Computed values

* amorphous In-Ga oxide (In:Ga = 2:1), O atom (bonded to 3 In and 1 Ga; 3.71 Å from the defect) at an O vacancy holding one H (charge -1; as H on metal; the missing O was bonded to 2 In and 1 Ga; nearest metals Ga at 1.8 Å, In at 2.0 Å, In at 2.4 Å, In at 3.4 Å and In at 3.5 Å): r2SCAN (remark: such values missed their lab check; a learned potential made the glass; it may ionize in a larger cell; metals trap two of the electrons, and in HSE06 such forms are almost never as stable as charge +1; includes a lasting rearrangement of the glass; the sign means little, as η is near 1) ¹⁷O quadrupole coupling C_Q (eQV_zz/h) 0.89 MHz, quadrupolar asymmetry 0.90
* 2H-AlN, Ti-H pair (Ti(Al)–H(i)), total magnetization (μB): 1 for q = +1, 0 for q = 0, metastable minimum for q = +1: DD-r2SCAN + one-dimensional multiphonon theory with HSE06 coupling (remark: one charge is never the lowest (negative U); such values missed their lab check badly, and real capture can be far faster) direct NMP hole capture cross section, 300 K, charge state 0 4.9e-17 cm²
* gas-phase dissociative ionization e⁻ + Hf(EtCp)(NMe2)3 → Hf(EtCp)(NMe2)2 + NMe2⁺ (rearranged) + 2 e⁻: r2SCAN-D4//ωB97X-D3(BJ) (remark: not checked against measurements) thermodynamic energy threshold E_thr at 0 K 9.61 eV
* interfacial Br in the Cu(111)/N-TiN(111) coincidence interface (N-terminated TiN), 1 solute per 0.66 nm², 4:3 surface unit cell match, twist angle 30°, TiN strain -2.4% and -2.4%: PBEsol (remark: the same calculation in r2SCAN missed its lab check; an idealized interface, with no sites tried inside the TiN) ΔW_sep per solute atom (Rice-Wang), solute on the Cu fracture surface, negative for embrittlement -3.89 eV